Simulation summary

SrCaLa4In2N2 (I4/mmm) / LDA (remark: doubtful: it includes the strain energy of another functional's geometry) / energy of mixing from SrLa2InN and CaLa2InN in the P4/mmm structure: 2.033 meV/atom